{"compound": "β-SeO2", "system": "Ag_Se defect (site 2 of 2), 1 in 8", "method": "rVV10", "calculated widest gap in the density of states around EF [eV]": 2.063, "calculated electronic gap between occupied and empty levels [eV]": 0.000}
{"compound": "Ba2Sn3O8", "space_group": "C2/m", "system": "(110) surface, 5.7 Å film", "method": "optPBE-vdW", "remark": "doubtful: it includes the strain energy of another functional's geometry", "specific surface energy [J m⁻²]": 0.87}
{"compound": "K2MgZrSe2S2", "space_group": "P2/m, monoclinic", "method": "r2SCAN", "CBM effective mass [m₀]": 0.66}
{"compound": "TlHgInCl6", "space_group": "P312, trigonal", "method": "LAK", "hole effective mass mh* harmonically averaged over directions [m₀]": 0.936}
{"compound": "ScIn2AlN4", "space_group": "Pm", "method": "PET-MAD-S 1.6 (machine-learned potential)", "formation energy [eV/atom]": -0.89}
{"compound": "AgAuSn8", "space_group": "P2/c", "method": "r2SCAN", "average DOS within approximately ±0.4 eV of the Fermi level [states/eV per atom]": 0.408}
{"compound": "La4Al3O10", "space_group": "I4/mmm", "method": "r2SCAN", "formation energy [eV/atom]": -3.52}
{"compound": "VMoN", "space_group": "P4/nmm, tetragonal", "system": "(100) slab, 7.2 Å film", "method": "PET-OMat-S (machine-learned potential)", "specific surface energy [J m⁻²]": 2.28}
{"compound": "As2O3", "system": "neutral Vac_O defect (site 1 of 3) in a sheet, 20-atom cell", "method": "LDA", "ionization potential [eV]": 5.45}
{"compound": "YCu3Al2", "space_group": "P6/mmm, hexagonal", "system": "neutral N_i defect, 36-atom cell", "method": "r2SCAN", "largest displacement of a host atom [Å]": 0.291}
{"compound": "Mg2Rh5NiB2", "space_group": "P4/mbm, tetragonal", "system": "neutral Vac_Ni defect, 40-atom cell, from the pure elements", "method": "HSE06", "remark": "doubtful: it includes the strain energy of another functional's geometry", "E_form [eV]": 1.82}
{"compound": "ZrNiCuAl", "space_group": "P-6m2, hexagonal", "system": "(11-20) slab, 8.3 Å film", "method": "PBEsol", "average DOS within approximately ±0.2 eV of the Fermi level [states/eV per atom]": 0.830}